DFT (LDA) predicts that W$_{2}$CrMoO$_{12}$ (P4) (remark: doubtful: the cell and its end members may not have kept one structure) has an energy of mixing from WMoO6 and WCrO6 in the P4cc structure of 15.78 meV/atom.